Simulation summary

When Cmcm TiSi2(010) on P21/c NdS2(100) is calculated with r2SCAN+rVV10 (remark: this method failed a lab check: work of separation), the work of separation per unit area is 1.42 J m-2.